{"formula": "Mn2Hg2STe3", "sg": "No. 47", "xc": "LDA", "DOS near E_F (about ±0.2 eV) [states/eV per atom]": 0.399, "spin polarization around the Fermi energy [%]": 23.76, "highest spin magnetic moment among all atomic sites [μB]": 4.455}
{"formula": "K2N2Cl", "sg": "No. 12", "case": "+0.75% uniaxial strain along [100]", "xc": "PBEsol", "calculated bandgap energy [eV]": 0.00}
{"formula": "Bi2Te3", "sg": "No. 42", "xc": "r2SCANh", "calculated bandgap energy [eV]": 0.99, "expt.": "Bi2Te3 (R-3m): band gap = 0.13 eV (298 K)"}
{"formula": "Sn3GeSi10", "sg": "No. 160", "xc": "PBEsol", "average volume per atom [A^3/atom]": 23.0}